DFT results

r2SCAN run on Zn4TeSSe2 (Cm, monoclinic), +1.2% uniaxial strain along [010] finished: energy difference ΔE with respect to the unstrained lattice = 0.790 meV per atom, uniaxial stress (tension positive) = 0.944 GPa
MACE-MPA-0 (machine-learned potential) run on Ca4Bi4O8IBr3 (Cm, monoclinic), -1.5% biaxial strain in the (010) plane finished: energy difference ΔE with respect to the unstrained lattice = 3.036 meV per atom, avg. in-plane stress (+ = tension) = -1.557 GPa